First-principles data

Task: estimate the r2SCAN+rVV10 result for La2ScInO6(010) surface (P21/c) (11.7 Å thick).
Answer: E_vac − E_CBM 2.62 eV